First-principles data

DFT (PBEsol) gives orthorhombic CoAl6 in Cmcm a theoretical band gap of 0.00 eV. r2SCAN meta-GGA predicts that monoclinic NdCuTe2 in P21/c (remark: 4f levels left out) has a theoretical band gap of 0.78 eV. HSE06 hybrid DFT gives monoclinic Ba2CoTeO6 in C2/m a theoretical band gap of 3.54 eV. HSE06 hybrid DFT predicts that monoclinic BiSb3S6 in P21/m has a theoretical band gap of 1.82 eV. HSE06+D3 gives BiSb2Te3 in P-3m1 a theoretical band gap of 0.00 eV. optB86b-vdW gives monoclinic Tilden's reagent in P21/c a theoretical band gap of 1.58 eV. evGW0 predicts that trigonal Hf2(CN2)N2 in P-3m1 has a theoretical band gap of 3.88 eV. HSE06 hybrid DFT gives triclinic CaAsP2 in P-1 a theoretical band gap of 0.00 eV. HSE06 hybrid DFT gives hexagonal Ba3SbBO3 in P63/mmc a theoretical band gap of 2.38 eV. r2SCAN meta-GGA gives orthorhombic Fe2B7 in Pbam a theoretical band gap of 0.00 eV. HSE06+D3 predicts that (CH3NH3)2HgI4 in Cmce has a theoretical band gap of 1.80 eV. HSE06 hybrid DFT predicts that monoclinic Mg2CdZn2Te5 in C2 has a theoretical band gap of 2.53 eV. HSE06 hybrid DFT predicts that CsBiMo2O8 in P2/c has a theoretical band gap of 3.54 eV. HSE06 hybrid DFT gives orthorhombic Ga2GeO5 in Pnnm a theoretical band gap of 4.48 eV. HSE06 hybrid DFT predicts that rhombohedral Ag3Mg2SbO6 in R-3c has a theoretical band gap of 2.36 eV. r2SCAN meta-GGA gives kappa-Hf9W4Co a theoretical band gap of 0.00 eV.